First-principles data

r2SCAN+rVV10 gives the bcc Ta(110)/orthorhombic Zr3N4(101) interface (remark: this method failed a lab check: work of separation) a work of separation W_sep of 2.87 J m-2.

r2SCAN predicts that a crystalline Nb3Pt gate electrode on HfSiO4, with 4.5 interfacial O atoms per nm² (remark: a learned potential made the glass) has a separated-electrode WF of 4.792 eV and an unrelaxed W_sep of 2.508 J m-2.

r2SCAN with HSE06 band edges gives ScGa on BeTe(001) (remark: this method failed its lab check) an n-type SBH of 0.91 eV and a p-type SBH of 1.50 eV.

r2SCAN with HSE06 band edges gives the TaNi2Ga/AlN(0001) interface (remark: this method failed its lab check) an n-type SBH of 2.17 eV and a p-type SBH of 3.44 eV.

r2SCAN predicts that a crystalline MgMo gate electrode on ZrO2 (remark: a learned potential made the glass; this method failed its lab check) has an effective work function of 3.446 eV.

r2SCAN+rVV10 predicts that the tetragonal Pd4S(001)/rhombohedral Al2O3(11-23) interface (remark: this method failed a lab check: work of separation) has a work of separation W_sep of 1.81 J m-2.

r2SCAN gives crystalline HfWN2 on amorphous ZrO2 with 2 O/nm² between them (remark: a learned potential made the glass; this method failed its lab check) an effective work function of 3.785 eV.

r2SCAN with hybrid band edges predicts that a film of BNbO4 on Si (remark: a learned potential made the glass; this method failed its lab check) has a ΔE_c (barrier for electrons) of 0.544 eV and a ΔE_v (barrier for holes) of 4.355 eV.

r2SCAN with HSE06 band edges predicts that a Bi3Ag gate electrode on HfO2 (remark: a learned potential made the glass; doubtful) has a p-type SBH of 3.508 eV.

r2SCAN+rVV10 with HSE06 band edges gives monolayer MoTe2 on Bi(01-12) (remark: this method failed a lab check: a barrier's change between two contacts, against spectra) an n-type SBH of 0.489 eV and a p-type SBH of 0.887 eV.

r2SCAN+rVV10 gives the Tl(0001)/CoO-terminated PtCoO2(01−11) interface a work of separation W_sep of 1.68 J m-2, an effective work of adhesion min(W_sep, 2γ_metal) of 0.94 J m-2, a Young's contact angle of 0 degrees and a vertical distance across the interface of 1.43 Å.

r2SCAN+rVV10 predicts that P-4m2 Si3Ge(112) [diamond structure (110)] on Pbcn CaNb2O6(010) has a work of separation W_sep of 1.43 J m-2, a shortest nearest-neighbour distance across the interface of 1.69 Å and an interface dipole potential step ΔV of 1.24 eV.

r2SCAN with HSE06 band edges gives the AuCu3/3C-SiC(110) interface (remark: this method failed its lab check) an n-type SBH of 0.48 eV and a p-type SBH of 1.74 eV.

r2SCAN+rVV10 gives the orthorhombic BaPd(111)/columbite MgNb2O6(100) interface (remark: this method failed a lab check: work of separation) a work of separation W_sep of 1.70 J m-2.

r2SCAN+rVV10 gives P-3m1 Ta2C(10-10) on Fm-3m CaO(100) (remark: this method failed a lab check: work of separation) a work of separation W_sep of 1.29 J m-2.

r2SCAN+rVV10 predicts that Fd-3m Si(110) on F-43m CuBr(110) (remark: this method missed its lab check) has a valence band offset ΔE_v (positive if lower in CuBr) of -0.63 eV and a conduction band offset ΔE_c (positive if lower in CuBr) of -0.75 eV.